First-principles data

Ir on Si's site at the perfect 60° dislocation in Si in Fd-3m (Burgers vector 1/2⟨110⟩, line along ⟨110⟩, glide plane (111), core structure: glide set, with a 5/7 ring and its core atoms paired along the line, one defect per 15.4 Å of line) was studied in r²SCAN (remark: this method missed its lab check), where its binding energy to the dislocation (positive if they attract, charge 0) equals 0.95 eV and its binding energy to the dislocation (positive if they attract, charge -1) equals 1.40 eV.